Simulation summary

Calculations on Al migration by the vacancy mechanism in IrAl [Pm-3m] (self-diffusion) with r2SCAN (remark: not checked against measurements; the ideal crystal is unstable in this method; an upper bound; activation energies built on it missed their lab check) yield a 3D migration barrier of 2.47 eV. Calculations on interstitial Sb diffusion in monoclinic ZrO$_2$ [P2$_1$/c] (path: the lowest for long-range travel within one plane, charge -1) with r2SCAN (remark: not checked against measurements) yield a migration barrier of 1.67 eV. With PBEsol on r²SCAN geometries, we obtain for vacancy-mediated Ga diffusion in RuTi [Pm$\bar{3}$m] (substitutional on the Ru site, paired with V_Ru) (remark: not checked against measurements; an upper bound; activation energies built on it missed their lab check) a 3D migration barrier of 4.11 eV and a highest saddle-point energy for solute jumps, relative to the most stable solute–vacancy pair of 3.34 eV. Calculations on vacancy-mediated Fe diffusion in ScAl [Pm$\bar{3}$m] (substitutional on the Al site, paired with V_Al) with RPBE on r²SCAN geometries (remark: not checked against measurements; the whole cell distorts, so it may depend on the cell's size; an upper bound; activation energies built on it missed their lab check) yield a 3D migration barrier of 2.49 eV and a highest saddle-point energy for solute jumps, relative to the most stable solute–vacancy pair of 1.96 eV. With r2SCAN, we obtain for vacancy-mediated Os diffusion in Ti$_2$CN [I4$_1$/amd] (ordered alloy, substitutional on the Ti site, paired with a Ti vacancy) (remark: not checked against measurements; activation energies built on it missed their lab check) a migration energy along [100] of 4.21 eV, an upper limit on the migration energy for diffusion in all three dimensions of 4.45 eV and a highest saddle-point energy for solute jumps, relative to the most stable solute–vacancy pair of 3.83 eV. With optB86b-vdW on r²SCAN geometries, we obtain for vacancy-mediated Cr diffusion in Ni$_3$Si [Pm$\bar{3}$m] (substitutional on the Ni site, paired with V_Ni) (remark: not checked against measurements; an upper bound; activation energies built on it missed their lab check) a 3D migration barrier of 0.92 eV and a highest saddle-point energy for solute jumps, relative to the most stable solute–vacancy pair of 0.73 eV. With RPBE on r²SCAN geometries, we obtain for Sb migration by the vacancy mechanism in RuAl [Pm-3m] (starting from Sb on Ru's site and a vacancy of Ru, whose lowest pair has Sb moved to Al's site) (remark: not checked against measurements; an upper bound; activation energies built on it missed their lab check) a 3D migration barrier of 2.63 eV and a highest saddle-point energy for solute jumps, relative to the most stable solute–vacancy pair of 1.74 eV. Calculations on vacancy-mediated Ta diffusion in Nb$_4$N$_3$ [I4/mmm] (substitutional on the Nb site, paired with V_Nb) with optB86b-vdW on r²SCAN geometries (remark: not checked against measurements; activation energies built on it missed their lab check) yield an E$_m$ in the (001) plane of 3.38 eV, an upper limit on the migration energy for diffusion in all three dimensions of 4.46 eV and a highest saddle-point energy for solute jumps, relative to the most stable solute–vacancy pair of 3.38 eV. Calculations on N migration by the interstitial mechanism in Cu2O [Pn-3m] (path: the lowest for long-range travel, charge +1) with DD-r²SCAN (remark: not checked against measurements) yield a migration barrier of 1.06 eV. Calculations on V migration by the interstitial mechanism in Ta4N3 [I4/mmm] (vacancy-ordered rock-salt structure) with optB86b-vdW on r²SCAN geometries (remark: not checked against measurements) yield a 3D migration barrier of 2.66 eV and a solution energy at the highest saddle point, relative to bulk V of 8.60 eV. Calculations on Zn migration by the vacancy mechanism in Ti3SiC2 [P63/mmc] (on Si's site, paired with a vacancy of Si) with optB86b-vdW on r²SCAN geometries (remark: not checked against measurements; activation energies built on it missed their lab check) yield an E$_m$ in the (001) plane of 0.80 eV and a highest saddle-point energy for solute jumps, relative to the most stable solute–vacancy pair of 0.79 eV. Calculations on substitutional Ti–V_Al pair diffusion along the Σ3 (112)[1$\bar{1}$0] symmetric tilt grain boundary in CsCl-type RhAl with PBEsol (remark: not checked against measurements) yield a migration energy along [1$\bar{1}$0] of 2.23 eV, a migration energy along [11$\bar{1}$] of 2.85 eV, a lowest activation energy for migration along the boundary minus that in the bulk of -0.61 eV and a migration barrier in the easiest direction minus the bulk's, plus the segregation energy of -0.63 eV.